Relaxed structures from a DFT study of the ligand transfer F* + Si(CH3)3(NMe2) → NMe2* + SiF(CH3)3, which hands NMe2 to a top Ga atom (originally bonded to 3 F and 2 O) on fluorinated β-Ga2O3(010), with 11.6 F per nm²

They can include metastable forms and reference structures, such as a clean host or a free molecule. Learned potentials proposed many of the starting structures, and made any amorphous part.

A slab (C5F32Ga48H15NO56Si), relaxed in r2SCAN+rVV10 with the first 48 atoms held:
158
Lattice="11.595 0 0 -2.9132 11.8541 0 0 0 27.5" pbc="T T F"
F 0.421 1.846 6.002
F 6.207 1.847 6.006
F 2.45 10.017 6.001
F 8.243 10.016 6
F 1.438 5.93 6.186
F 7.235 5.929 6.186
F 4.337 5.929 6.371
F 10.134 5.93 6.371
Ga 0.072 5.023 7.224
Ga 5.868 5.022 7.224
Ga 2.802 6.839 7.224
Ga 8.6 6.838 7.224
F 1.545 0.019 7.572
F 7.342 0.02 7.572
Ga 1.18 1.976 7.566
Ga 6.975 1.976 7.567
O 1.456 3.825 7.609
F 4.438 3.794 7.647
O 7.253 3.825 7.608
F 10.237 3.793 7.646
O 1.418 8.035 7.608
O 7.216 8.034 7.609
F -1.565 8.067 7.646
F 4.232 8.066 7.645
Ga 1.692 9.885 7.566
Ga 7.489 9.884 7.566
F 1.327 11.842 7.574
F 7.126 11.844 7.573
O 0.003 5.939 8.832
O 2.871 5.923 8.832
O 5.801 5.938 8.832
O 8.669 5.922 8.832
O 2.711 2.022 8.922
O 8.508 2.022 8.923
Ga 2.882 4.02 8.894
Ga 8.68 4.019 8.893
Ga -0.009 7.841 8.893
Ga 5.79 7.84 8.894
O 0.161 9.838 8.921
O 5.959 9.839 8.92
Ga 4.268 1.071 9.055
Ga 10.066 1.071 9.054
O 0.104 1.823 9.086
O 5.9 1.823 9.087
O 2.77 10.037 9.085
O 8.567 10.038 9.085
Ga -1.396 10.79 9.053
Ga 4.402 10.79 9.053
Ga -0.035 4.85 10.321
Ga 5.764 4.841 10.314
Ga 2.905 7.021 10.311
Ga 8.714 7.008 10.322
O 4.158 3.964 10.369
O 9.958 3.966 10.374
O -1.281 7.897 10.376
O 4.514 7.896 10.372
O 1.54 3.847 10.47
O 7.331 3.837 10.474
O 1.34 8.03 10.472
O 7.136 8.003 10.461
O 4.266 0.091 10.629
O 10.067 0.056 10.584
Ga 1.341 1.86 10.567
Ga 7.125 1.852 10.574
Ga 1.525 10.031 10.569
Ga 7.327 9.999 10.551
O -1.394 11.808 10.576
O 4.414 11.799 10.58
O 2.811 5.996 11.848
Ga 2.986 4.078 11.878
Ga 8.784 4.057 11.892
O 0.06 5.883 11.854
O 5.864 5.857 11.857
O 8.61 5.97 11.853
Ga -0.101 7.807 11.895
Ga 5.699 7.768 11.88
O 2.791 2.081 12.016
O 8.588 2.08 11.983
O 0.084 9.803 11.986
O 5.885 9.763 11.973
Ga 10.162 1.082 12.122
O 5.968 1.935 12.11
O 0.168 1.972 12.083
O 8.51 9.877 12.061
O 2.681 9.953 12.098
Ga -1.494 10.784 12.108
Ga 4.316 10.774 12.114
Ga 4.356 1.061 12.24
O 4.218 4.112 13.358
O 10.014 4.114 13.383
Ga 5.858 4.842 13.386
Ga 0.045 4.877 13.384
Ga 2.806 7.046 13.356
Ga 8.622 6.975 13.386
O -1.35 7.737 13.367
O 4.462 7.738 13.355
O 1.601 3.929 13.507
O 7.412 3.898 13.539
O 7.061 7.916 13.5
O 1.243 7.969 13.504
Ga 7.235 9.926 13.526
O 1.441 0.013 13.596
Ga 1.455 1.917 13.571
Ga 7.234 1.88 13.586
Ga 1.431 10.012 13.607
O 4.405 11.834 13.606
O 7.232 11.83 13.598
O 4.325 0.064 13.821
F 5.721 2.125 14.846
O 8.678 2.089 14.843
F -0.105 2.151 14.819
Ga 3.091 4.012 14.834
F 2.729 5.969 14.831
O -0.017 9.743 14.828
F 3.006 9.659 14.755
O 5.866 9.696 14.847
F 8.765 9.665 14.797
O 2.826 2.17 14.913
Ga 8.918 3.944 14.885
F 0.069 5.932 14.885
F 5.894 5.916 14.881
F 8.588 5.92 14.883
Ga -0.257 7.898 14.873
Ga 5.546 7.858 14.868
Ga 10.076 0.9 15.203
Ga -1.442 10.909 15.173
Ga 4.515 10.882 15.192
Ga 4.212 1.019 15.514
F 3.211 11.72 16.126
F 8.632 11.827 16.058
F -0.284 11.818 16.278
F 5.91 11.815 16.264
F 3.842 4.339 16.389
F 9.503 4.085 16.527
F -0.925 7.766 16.485
F 4.811 7.757 16.453
H 1.753 9.865 16.889
H 5.38 3.261 17.233
H 6.558 1.922 17.283
H 2.96 2.785 17.449
N 4.521 1.336 17.525
C 5.642 2.321 17.709
H 0.33 9.984 17.928
C 1.415 10.073 17.903
H 2.481 1.224 18.145
C 3.273 1.963 18.081
H 4.523 11.708 18.169
H 1.819 9.287 18.549
Si 2.022 11.683 18.596
H 5.789 2.502 18.777
C 3.839 11.641 19.01
H 3.485 2.36 19.074
H 4.022 10.685 19.51
H 7.015 0.573 19.721
H 2.99 0.049 20.186
C 4.078 0.089 20.238
H 4.366 1.014 20.74
H 1.49 11.118 20.88

A slab (C5F32Ga48H15NO56Si), relaxed in r2SCAN+rVV10 with the first 48 atoms held:
158
Lattice="11.595 0 0 -2.9132 11.8541 0 0 0 27.5" pbc="T T F"
F 0.421 1.846 6.002
F 6.207 1.847 6.006
F 2.45 10.017 6.001
F 8.243 10.016 6
F 1.438 5.93 6.186
F 7.235 5.929 6.186
F 4.337 5.929 6.371
F 10.134 5.93 6.371
Ga 0.072 5.023 7.224
Ga 5.868 5.022 7.224
Ga 2.802 6.839 7.224
Ga 8.6 6.838 7.224
F 1.545 0.019 7.572
F 7.342 0.02 7.572
Ga 1.18 1.976 7.566
Ga 6.975 1.976 7.567
O 1.456 3.825 7.609
F 4.438 3.794 7.647
O 7.253 3.825 7.608
F 10.237 3.793 7.646
O 1.418 8.035 7.608
O 7.216 8.034 7.609
F -1.565 8.067 7.646
F 4.232 8.066 7.645
Ga 1.692 9.885 7.566
Ga 7.489 9.884 7.566
F 1.327 11.842 7.574
F 7.126 11.844 7.573
O 0.003 5.939 8.832
O 2.871 5.923 8.832
O 5.801 5.938 8.832
O 8.669 5.922 8.832
O 2.711 2.022 8.922
O 8.508 2.022 8.923
Ga 2.882 4.02 8.894
Ga 8.68 4.019 8.893
Ga -0.009 7.841 8.893
Ga 5.79 7.84 8.894
O 0.161 9.838 8.921
O 5.959 9.839 8.92
Ga 4.268 1.071 9.055
Ga 10.066 1.071 9.054
O 0.104 1.823 9.086
O 5.9 1.823 9.087
O 2.77 10.037 9.085
O 8.567 10.038 9.085
Ga -1.396 10.79 9.053
Ga 4.402 10.79 9.053
Ga 5.765 4.843 10.315
Ga -0.035 4.852 10.322
Ga 2.905 7.019 10.315
Ga 8.715 7.009 10.323
O 4.159 3.968 10.364
O 9.958 3.968 10.373
O -1.279 7.898 10.379
O 4.513 7.894 10.374
O 1.54 3.85 10.467
O 7.332 3.838 10.474
O 1.34 8.03 10.474
O 7.136 8.004 10.463
O 4.268 0.087 10.628
O 10.066 0.054 10.584
Ga 1.346 1.857 10.559
Ga 7.126 1.852 10.573
Ga 1.528 10.029 10.573
Ga 7.328 9.997 10.552
O -1.392 11.803 10.578
O 4.415 11.799 10.58
Ga 2.986 4.079 11.871
Ga 8.786 4.06 11.891
O 0.062 5.885 11.855
O 5.874 5.86 11.856
O 2.809 5.998 11.855
O 8.617 5.976 11.858
Ga -0.099 7.807 11.899
Ga 5.696 7.768 11.882
O 2.793 2.078 11.998
O 8.59 2.08 11.983
O 0.088 9.799 11.998
O 5.884 9.759 11.976
Ga 10.162 1.079 12.122
O 5.968 1.937 12.106
O 0.169 1.967 12.07
O 8.509 9.877 12.064
O 2.683 9.95 12.104
Ga -1.493 10.778 12.11
Ga 4.317 10.774 12.113
Ga 4.357 1.059 12.238
O 4.229 4.113 13.334
O 10.025 4.11 13.372
Ga 5.866 4.844 13.385
Ga 0.055 4.875 13.383
Ga 2.81 7.028 13.378
Ga 8.629 6.978 13.392
O -1.344 7.746 13.378
O 4.466 7.722 13.366
Ga 1.456 1.913 13.545
O 1.611 3.927 13.498
O 7.424 3.902 13.533
O 7.07 7.924 13.511
O 1.253 7.965 13.522
Ga 7.233 9.926 13.531
O 1.441 0.009 13.597
Ga 7.236 1.886 13.579
Ga 1.439 10.014 13.619
O 4.404 11.84 13.601
O 7.224 11.828 13.6
O 4.326 0.064 13.817
F -0.119 2.137 14.778
F 5.728 2.142 14.836
O 8.672 2.093 14.85
Ga 3.122 3.988 14.822
F 3.016 9.643 14.761
O 5.855 9.703 14.849
F 8.771 9.684 14.811
O 2.843 2.155 14.86
Ga 8.94 3.943 14.879
F 0.083 5.93 14.883
F 2.75 5.936 14.86
F 5.924 5.922 14.872
F 8.608 5.914 14.887
Ga -0.246 7.903 14.88
Ga 5.555 7.862 14.873
O 0 9.751 14.859
Ga 10.055 0.89 15.206
Ga -1.428 10.921 15.182
Ga 4.488 10.888 15.188
Ga 4.228 1.045 15.512
F 3.129 11.733 16.067
F 8.618 11.849 16.07
F 4.071 4.246 16.29
F 5.858 11.821 16.267
F -0.293 11.85 16.306
F 9.604 4.072 16.495
F 4.836 7.736 16.465
F -0.902 7.752 16.496
H 1.152 2.57 16.616
H 1.878 4.161 17.022
H 6.502 1.813 17.262
H 5.544 3.312 17.255
C 1.586 3.181 17.402
N 4.421 1.509 17.527
C 5.664 2.339 17.713
H 0.787 3.374 18.126
H 2.741 11.728 18.107
H 1.005 11.369 18.153
C 4.675 0.268 18.346
Si 2.909 2.306 18.382
H 1.599 0.189 18.589
H 5.859 2.455 18.779
H 4.129 4.335 19.131
C 1.969 0.955 19.271
H 4.662 0.536 19.404
C 3.614 3.506 19.618
H 1.094 1.437 19.716
H 2.515 0.466 20.077
H 2.769 3.923 20.173
H 4.288 3.051 20.345

A slab (C5F32Ga48H15NO56Si), relaxed in r2SCAN+rVV10 with the first 48 atoms held:
158
Lattice="11.595 0 0 -2.9132 11.8541 0 0 0 27.5" pbc="T T F"
F 0.421 1.846 6.002
F 6.207 1.847 6.006
F 2.45 10.017 6.001
F 8.243 10.016 6
F 1.438 5.93 6.186
F 7.235 5.929 6.186
F 4.337 5.929 6.371
F 10.134 5.93 6.371
Ga 0.072 5.023 7.224
Ga 5.868 5.022 7.224
Ga 2.802 6.839 7.224
Ga 8.6 6.838 7.224
F 1.545 0.019 7.572
F 7.342 0.02 7.572
Ga 1.18 1.976 7.566
Ga 6.975 1.976 7.567
O 1.456 3.825 7.609
F 4.438 3.794 7.647
O 7.253 3.825 7.608
F 10.237 3.793 7.646
O 1.418 8.035 7.608
O 7.216 8.034 7.609
F -1.565 8.067 7.646
F 4.232 8.066 7.645
Ga 1.692 9.885 7.566
Ga 7.489 9.884 7.566
F 1.327 11.842 7.574
F 7.126 11.844 7.573
O 0.003 5.939 8.832
O 2.871 5.923 8.832
O 5.801 5.938 8.832
O 8.669 5.922 8.832
O 2.711 2.022 8.922
O 8.508 2.022 8.923
Ga 2.882 4.02 8.894
Ga 8.68 4.019 8.893
Ga -0.009 7.841 8.893
Ga 5.79 7.84 8.894
O 0.161 9.838 8.921
O 5.959 9.839 8.92
Ga 4.268 1.071 9.055
Ga 10.066 1.071 9.054
O 0.104 1.823 9.086
O 5.9 1.823 9.087
O 2.77 10.037 9.085
O 8.567 10.038 9.085
Ga -1.396 10.79 9.053
Ga 4.402 10.79 9.053
Ga 5.765 4.843 10.315
Ga -0.035 4.852 10.322
Ga 2.905 7.019 10.316
Ga 8.715 7.009 10.323
O 4.159 3.968 10.364
O 9.958 3.968 10.372
O -1.279 7.898 10.379
O 4.514 7.894 10.374
O 1.54 3.85 10.467
O 7.332 3.838 10.473
O 1.34 8.03 10.474
O 7.137 8.004 10.462
O 4.268 0.088 10.628
O 10.066 0.054 10.584
Ga 1.346 1.858 10.559
Ga 7.126 1.852 10.573
Ga 1.528 10.029 10.573
Ga 7.328 9.997 10.552
O -1.392 11.803 10.578
O 4.415 11.799 10.58
Ga 2.987 4.079 11.871
Ga 8.786 4.06 11.89
O 0.063 5.885 11.855
O 5.874 5.861 11.856
O 2.81 5.998 11.856
O 8.618 5.976 11.858
Ga -0.099 7.807 11.899
Ga 5.696 7.768 11.882
O 2.793 2.078 11.998
O 8.59 2.08 11.983
O 0.088 9.799 11.997
O 5.884 9.76 11.975
Ga 10.162 1.08 12.122
O 5.969 1.936 12.106
O 0.169 1.967 12.07
O 8.509 9.877 12.064
O 2.683 9.951 12.103
Ga -1.492 10.778 12.109
Ga 4.317 10.775 12.113
Ga 4.358 1.059 12.238
O 4.23 4.113 13.334
O 10.027 4.109 13.37
Ga 5.867 4.844 13.386
Ga 0.056 4.875 13.383
Ga 2.811 7.027 13.379
Ga 8.629 6.978 13.392
O -1.343 7.746 13.378
O 4.466 7.722 13.366
Ga 1.457 1.913 13.545
O 1.612 3.927 13.499
O 7.425 3.902 13.533
O 7.071 7.924 13.51
O 1.254 7.964 13.523
Ga 7.233 9.927 13.53
O 1.44 0.009 13.597
Ga 7.237 1.887 13.58
Ga 1.439 10.014 13.619
O 4.404 11.84 13.602
O 7.224 11.829 13.6
O 4.327 0.064 13.817
F -0.118 2.136 14.779
F 5.73 2.14 14.839
Ga 3.124 3.987 14.823
F 3.016 9.643 14.76
O 5.854 9.704 14.849
F 8.77 9.682 14.811
O 8.672 2.094 14.851
O 2.843 2.154 14.861
Ga 8.945 3.942 14.878
F 0.083 5.93 14.882
F 2.752 5.935 14.861
F 5.927 5.924 14.873
F 8.609 5.912 14.887
Ga -0.246 7.902 14.881
Ga 5.556 7.862 14.872
O -0.001 9.751 14.858
Ga 10.055 0.891 15.206
Ga -1.43 10.92 15.181
Ga 4.488 10.888 15.189
Ga 4.227 1.043 15.513
F 3.129 11.731 16.069
F 8.618 11.847 16.07
F 4.074 4.244 16.29
F -0.293 11.849 16.303
F 5.857 11.823 16.268
F 9.638 4.075 16.481
F 4.84 7.733 16.464
F -0.899 7.754 16.498
H 1.147 2.584 16.611
H 1.892 4.161 17.041
H 6.491 1.81 17.271
H 5.531 3.307 17.279
C 1.584 3.181 17.408
N 4.411 1.5 17.531
C 5.652 2.33 17.728
H 0.783 3.377 18.129
H 0.997 11.354 18.14
H 2.733 11.721 18.109
C 4.663 0.254 18.344
Si 2.894 2.288 18.386
H 1.59 0.162 18.572
H 5.845 2.432 18.795
H 4.096 4.319 19.153
C 1.952 0.928 19.259
H 4.642 0.513 19.404
C 3.592 3.479 19.634
H 1.072 1.404 19.702
H 2.498 0.439 20.065
H 2.745 3.881 20.198
H 4.275 3.026 20.355

A slab (C5F32Ga48H15NO56Si), relaxed in r2SCAN+rVV10 with the first 48 atoms held:
158
Lattice="11.595 0 0 -2.9132 11.8541 0 0 0 27.5" pbc="T T F"
F 0.421 1.846 6.002
F 6.207 1.847 6.006
F 2.45 10.017 6.001
F 8.243 10.016 6
F 1.438 5.93 6.186
F 7.235 5.929 6.186
F 4.337 5.929 6.371
F 10.134 5.93 6.371
Ga 0.072 5.023 7.224
Ga 5.868 5.022 7.224
Ga 2.802 6.839 7.224
Ga 8.6 6.838 7.224
F 1.545 0.019 7.572
F 7.342 0.02 7.572
Ga 1.18 1.976 7.566
Ga 6.975 1.976 7.567
O 1.456 3.825 7.609
F 4.438 3.794 7.647
O 7.253 3.825 7.608
F 10.237 3.793 7.646
O 1.418 8.035 7.608
O 7.216 8.034 7.609
F -1.565 8.067 7.646
F 4.232 8.066 7.645
Ga 1.692 9.885 7.566
Ga 7.489 9.884 7.566
F 1.327 11.842 7.574
F 7.126 11.844 7.573
O 0.003 5.939 8.832
O 2.871 5.923 8.832
O 5.801 5.938 8.832
O 8.669 5.922 8.832
O 2.711 2.022 8.922
O 8.508 2.022 8.923
Ga 2.882 4.02 8.894
Ga 8.68 4.019 8.893
Ga -0.009 7.841 8.893
Ga 5.79 7.84 8.894
O 0.161 9.838 8.921
O 5.959 9.839 8.92
Ga 4.268 1.071 9.055
Ga 10.066 1.071 9.054
O 0.104 1.823 9.086
O 5.9 1.823 9.087
O 2.77 10.037 9.085
O 8.567 10.038 9.085
Ga -1.396 10.79 9.053
Ga 4.402 10.79 9.053
Ga -0.028 4.848 10.321
Ga 5.761 4.857 10.334
Ga 2.905 7.009 10.323
Ga 8.702 7.013 10.319
O 4.157 3.975 10.38
O 9.956 3.977 10.376
O -1.287 7.889 10.377
O 4.511 7.888 10.373
O 1.542 3.848 10.469
O 7.339 3.858 10.47
O 1.33 8.008 10.47
O 7.13 8.013 10.471
O 4.263 0.061 10.591
O 10.066 0.063 10.588
Ga 1.346 1.86 10.563
Ga 7.142 1.858 10.55
Ga 1.529 10.003 10.553
Ga 7.329 10.004 10.563
O -1.394 11.799 10.587
O 4.41 11.797 10.589
Ga 2.993 4.071 11.91
Ga 8.781 4.093 11.889
O 0.058 5.861 11.871
O 5.861 5.874 11.883
O 2.805 5.987 11.863
O 8.607 6.006 11.87
Ga -0.118 7.772 11.893
Ga 5.678 7.785 11.891
O 2.8 2.075 11.983
O 8.595 2.096 11.973
O 0.077 9.768 11.98
O 5.877 9.777 11.981
Ga 4.373 1.079 12.14
Ga 10.172 1.096 12.121
O 0.181 1.972 12.085
O 5.973 1.966 12.059
O 2.7 9.893 12.064
O 8.498 9.892 12.084
Ga -1.494 10.775 12.124
Ga 4.303 10.775 12.135
O 4.203 4.121 13.393
O 10.008 4.116 13.384
Ga 0.067 4.821 13.39
Ga 5.829 4.868 13.432
Ga 2.821 6.98 13.401
Ga 8.606 7.028 13.396
O -1.344 7.755 13.394
O 4.439 7.761 13.369
Ga 7.264 1.912 13.522
O 1.633 3.894 13.516
O 7.404 3.93 13.531
O 1.263 7.935 13.531
O 7.05 7.982 13.544
Ga 1.416 9.945 13.533
O 1.455 0.012 13.612
O 7.267 0.014 13.618
O 10.139 0.004 13.607
Ga 1.489 1.911 13.566
Ga 7.2 9.966 13.559
O 1.415 11.839 13.627
F 5.749 2.099 14.741
O 8.681 2.106 14.824
F -0.09 2.158 14.816
F 2.951 9.734 14.762
F 8.768 9.718 14.833
O -0.004 9.752 14.841
O 5.756 9.795 14.849
O 2.933 2.074 14.859
Ga 8.888 3.969 14.868
F 0.078 5.914 14.863
F 2.837 5.929 14.902
F 5.915 5.999 14.88
F 8.607 5.957 14.882
Ga -0.222 7.891 14.878
Ga 5.511 7.945 14.88
Ga 3.14 3.934 14.963
Ga 10.081 0.924 15.208
Ga -1.398 10.951 15.215
Ga 4.31 0.863 15.269
Ga 4.377 11.015 15.27
F -0.003 0.018 16.082
F 8.818 0.021 16.296
F 4.346 4.051 16.266
F -0.145 11.847 16.309
N 5.795 0.004 16.422
F 1.633 4.095 16.365
F 9.37 4.103 16.545
F 4.802 7.806 16.481
F -0.622 7.715 16.577
H 6.873 1.823 16.748
H 1.775 10.055 16.741
C 6.343 1.069 17.32
C 2.334 10.787 17.314
H 3.486 6.189 17.578
H 1.87 6.922 17.602
H 3.153 10.288 17.84
H 5.525 1.542 17.869
H 7.032 0.62 18.037
Si 1.707 4.515 17.997
H -0.616 5.303 17.977
C 2.513 6.17 18.068
H 1.668 11.238 18.051
H 2.271 2.167 18.473
H 3.722 3.193 18.457
H -0.555 3.61 18.462
C -0.047 4.571 18.554
C 2.679 3.137 18.768
H 2.653 6.462 19.113
H -0.075 4.872 19.605
H 2.636 3.2 19.858

A slab (C5F32Ga48H15NO56Si), relaxed in r2SCAN+rVV10 with the first 48 atoms held:
158
Lattice="11.595 0 0 -2.9132 11.8541 0 0 0 27.5" pbc="T T F"
F 0.421 1.846 6.002
F 6.207 1.847 6.006
F 2.45 10.017 6.001
F 8.243 10.016 6
F 1.438 5.93 6.186
F 7.235 5.929 6.186
F 4.337 5.929 6.371
F 10.134 5.93 6.371
Ga 0.072 5.023 7.224
Ga 5.868 5.022 7.224
Ga 2.802 6.839 7.224
Ga 8.6 6.838 7.224
F 1.545 0.019 7.572
F 7.342 0.02 7.572
Ga 1.18 1.976 7.566
Ga 6.975 1.976 7.567
O 1.456 3.825 7.609
F 4.438 3.794 7.647
O 7.253 3.825 7.608
F 10.237 3.793 7.646
O 1.418 8.035 7.608
O 7.216 8.034 7.609
F -1.565 8.067 7.646
F 4.232 8.066 7.645
Ga 1.692 9.885 7.566
Ga 7.489 9.884 7.566
F 1.327 11.842 7.574
F 7.126 11.844 7.573
O 0.003 5.939 8.832
O 2.871 5.923 8.832
O 5.801 5.938 8.832
O 8.669 5.922 8.832
O 2.711 2.022 8.922
O 8.508 2.022 8.923
Ga 2.882 4.02 8.894
Ga 8.68 4.019 8.893
Ga -0.009 7.841 8.893
Ga 5.79 7.84 8.894
O 0.161 9.838 8.921
O 5.959 9.839 8.92
Ga 4.268 1.071 9.055
Ga 10.066 1.071 9.054
O 0.104 1.823 9.086
O 5.9 1.823 9.087
O 2.77 10.037 9.085
O 8.567 10.038 9.085
Ga -1.396 10.79 9.053
Ga 4.402 10.79 9.053
Ga -0.028 4.847 10.32
Ga 5.762 4.858 10.336
Ga 2.905 7.007 10.326
Ga 8.701 7.015 10.316
O 4.158 3.976 10.38
O 9.957 3.975 10.375
O -1.288 7.891 10.372
O 4.511 7.886 10.374
O 1.542 3.846 10.47
O 7.339 3.857 10.471
O 1.331 8.008 10.469
O 7.128 8.014 10.472
O 4.264 0.061 10.591
O 10.064 0.063 10.589
Ga 1.346 1.86 10.563
Ga 7.142 1.859 10.552
Ga 1.53 10.004 10.553
Ga 7.326 10.004 10.562
O -1.393 11.799 10.586
O 4.41 11.799 10.589
Ga 2.994 4.07 11.91
Ga 8.785 4.094 11.888
O 0.059 5.861 11.87
O 5.86 5.874 11.886
O 2.802 5.984 11.866
O 8.604 6.004 11.865
Ga -0.116 7.772 11.885
Ga 5.673 7.786 11.896
O 2.802 2.074 11.984
O 8.598 2.097 11.982
O 0.078 9.768 11.979
O 5.872 9.78 11.984
Ga 4.376 1.079 12.14
Ga 10.174 1.093 12.123
O 0.184 1.966 12.087
O 5.976 1.965 12.062
O 2.701 9.895 12.063
O 8.492 9.898 12.083
Ga -1.495 10.773 12.122
Ga 4.301 10.782 12.138
O 4.206 4.122 13.391
O 10.017 4.117 13.379
Ga 0.074 4.829 13.394
Ga 5.831 4.871 13.437
Ga 2.811 6.97 13.41
Ga 8.593 7.034 13.386
O -1.357 7.762 13.365
O 4.426 7.758 13.369
Ga 7.269 1.918 13.529
O 1.633 3.891 13.518
O 7.408 3.933 13.537
O 1.255 7.931 13.53
O 7.036 7.983 13.538
Ga 1.419 9.939 13.531
O 1.458 0.006 13.613
O 7.272 0.02 13.624
O 10.132 0.006 13.614
Ga 1.492 1.906 13.565
Ga 7.195 9.964 13.56
O 1.418 11.835 13.625
F 5.751 2.097 14.74
F -0.084 2.146 14.823
O 0.008 9.749 14.847
F 2.951 9.738 14.763
F 8.771 9.705 14.812
O 2.937 2.069 14.855
O 8.683 2.123 14.852
Ga 8.905 3.983 14.867
F 0.073 5.931 14.868
F 2.817 5.912 14.912
F 5.909 6.006 14.885
F 8.593 5.958 14.869
Ga -0.26 7.897 14.862
Ga 5.486 7.945 14.887
O 5.755 9.791 14.859
Ga 3.149 3.929 14.963
Ga 10.08 0.925 15.216
Ga -1.397 10.936 15.211
Ga 4.313 0.859 15.265
Ga 4.376 11.014 15.273
F 8.672 11.838 16.071
F 8.814 0.022 16.301
F 1.602 4.012 16.344
F 4.362 4.035 16.252
F -0.156 11.846 16.311
N 5.794 0.008 16.424
F 9.489 4.171 16.514
F -0.886 7.759 16.495
F 4.715 7.808 16.46
H 6.878 1.823 16.74
H 1.779 10.059 16.745
C 6.342 1.077 17.317
C 2.333 10.795 17.319
H 0.479 1.606 17.725
H 10.718 2.773 17.665
H -0.299 5.795 17.822
H 3.152 10.3 17.849
H 5.526 1.562 17.858
H 7.026 0.63 18.04
Si 1.271 3.915 17.987
H 1.663 11.246 18.052
C 0.067 2.522 18.152
H 1.333 6.358 18.205
C 0.597 5.575 18.405
H 3.232 2.529 18.507
H 3.651 4.242 18.579
C 2.875 3.514 18.816
H -0.139 2.334 19.209
H 0.334 5.626 19.465
H 2.728 3.491 19.9
